Simulation summary

We ran HSE12s on Ru2ZrN (space group P4/nmm, #129) (on the lattice of ZrNb2N) and found that its total magnetic moment per atom is 0.56 μB/atom.